DFT results

* amorphous In-Ga-Zn oxide (In:Ga:Zn = 3:1:2), O atom (neighbours Zn at 1.95 Å (which has 4 O), In at 2.03 Å (5 O), In at 2.09 Å (5 O)), defect-free, quenched sample 4, rearranged to a lower form, 1 eV broadening, energy scale calibrated to ZnO's measured peak: LAK with a full core hole on r2SCAN geometries (remark: not checked against measurements; a learned potential made the glass) O K-edge σ<sub>abs</sub> at peak 1 of 4 0.87 Mb, absolute height of the 2nd of 4 peaks in the oxygen K-edge absorption spectrum 0.88 Mb, O K-edge XANES intensity at the top of peak 3 of 4 (as a cross section) 0.48 Mb, σ<sub>abs</sub> at the 4th of 4 O K-edge maxima 0.47 Mb
* N_O in amorphous In-Ga oxide (In:Ga = 1:5), O site, first coordination shell in the undefected structure: 3 Ga at 1.84, 1.84, 1.92 Å: HSE06 (relaxed in HSE06) (remark: a learned potential made the glass; not checked against measurements, and a related check on crystals missed; one site in one model; includes a lasting rearrangement of the glass) defect correlation energy U_eff -0.30 eV
* V_O with 2 added H near the a-SiO<sub>2</sub>/a-InGaZnO<sub>4</sub> interface, 5.6 Å deep in a-SiO<sub>2</sub>, measured from interface 1: DFT-HSE06 (remark: one site in one model; the passivant doesn't stay bonded at the defect; includes a wider rearrangement of the stack; an unsure charge correction; not checked against measurements) E<sub>reaction</sub> (passivation, H<sub>2</sub> reservoir) at E<sub>F</sub> = E<sub>midgap</sub> of amorphous InGaZnO<sub>4</sub>, negative for exothermic -3.63 eV
* W–CO bond cleavage in adsorbed W(CO), giving W* + CO*, on W(110): harmonic transition-state theory on r2SCAN+rVV10//rev-vdW-DF2 (remark: the same calculation in rev-vdW-DF2 missed its lab check on barriers) log10(k<sub>f</sub>/s⁻¹) at 200 °C 10.9, log10(k<sub>f</sub>/s⁻¹) at 300 °C 11.3, log10(k<sub>f</sub>/s⁻¹) at 400 °C 11.5, lg(k<sub>rev</sub>/s⁻¹) at 300 °C, site-normalised, unit coverages 11.0